compound	symmetry	case	theory	density of states within about 0.2 eV of the Fermi level [states/eV per atom]
LaYAl$_{6}$(11$\bar{2}$0) surface	P$\bar{6}$m2, hexagonal	9.6 Å slab	DFT-PBEsol	0.578